crystal & symmetry & system & functional & result \\
\hline
Pd6MnCr & P4/mmm, no. 123 & - & PBEsol & near-Fermi-level density of states (DOS, window half-width ≈ 0.4 eV) 1.163 states/eV per atom; spin polarization ratio near the Fermi energy 37.84 %; largest on-site spin moment 3.889 Bohr magnetons \\
Na2MnTiS4 & P2/m & - & r2SCAN & near-Fermi-level density of states (DOS, window half-width ≈ 0.4 eV) 0.249 states/eV per atom; largest on-site spin moment 4.287 Bohr magnetons \\
CuSr2Si & R3m, no. 160 & neutral Vac_Si center, supercell of 28 atoms & r2SCAN & near-Fermi-level density of states (DOS, window half-width ≈ 0.4 eV) 0.623 states/eV per atom \\
SrMg2Rh2 & P4/mbm & - & rev-vdW-DF2 & near-Fermi-level density of states (DOS, window half-width ≈ 0.4 eV) 0.523 states/eV per atom \\
FeNi3 & Cm, no. 8 & neutral Vac_Ni center (site 2 of 4), supercell of 32 atoms & r2SCAN+rVV10 & near-Fermi-level density of states (DOS, window half-width ≈ 0.4 eV) 0.849 states/eV per atom; spin polarization ratio near the Fermi energy -66.95 %; net spin magnetization integrated over the cell 40.03 Bohr magnetons; largest on-site spin moment 3.113 Bohr magnetons \\
Ir3Nb & Pm-3m, no. 221 & Zn_Ir center, substituted fraction x = 1/24 & PBEsol & near-Fermi-level density of states (DOS, window half-width ≈ 0.4 eV) 0.431 states/eV per atom \\
IrLi2Si3 & P6_3/mmc, no. 194 & - & LDA & near-Fermi-level density of states (DOS, window half-width ≈ 0.4 eV) 0.282 states/eV per atom \\
TiHf3N4 & Cmmm, no. 65 & neutral Vac_Ti center, supercell of 32 atoms & PBEsol & near-Fermi-level density of states (DOS, window half-width ≈ 0.4 eV) 0.298 states/eV per atom \\
Ir5Ge7 & I4mm, no. 107 & neutral Ir_Ge center (5-fold site), supercell of 36 atoms & SG4 & near-Fermi-level density of states (DOS, window half-width ≈ 0.4 eV) 0.454 states/eV per atom \\
Hf3Sc2YC6 & C2/m, no. 12 & - & r2SCAN & near-Fermi-level density of states (DOS, window half-width ≈ 0.4 eV) 0.469 states/eV per atom \\
CrNb2Ta3C6 & P3m1, no. 156 & neutral Cr_Ta center (site 2 of 3), supercell of 48 atoms & HSE06 & near-Fermi-level density of states (DOS, window half-width ≈ 0.4 eV) 0.235 states/eV per atom; spin polarization ratio near the Fermi energy -5.61 %; net spin magnetization integrated over the cell 12.84 Bohr magnetons; largest on-site spin moment 2.598 Bohr magnetons \\
V2MgO4 & I4_1/amd, no. 141 & Nb_V center, substituted fraction x = 1/8 & r2SCAN & near-Fermi-level density of states (DOS, window half-width ≈ 0.4 eV) 0.321 states/eV per atom; spin polarization ratio near the Fermi energy 17.83 %; net spin magnetization integrated over the cell 2.224 Bohr magnetons; largest on-site spin moment 1.998 Bohr magnetons \\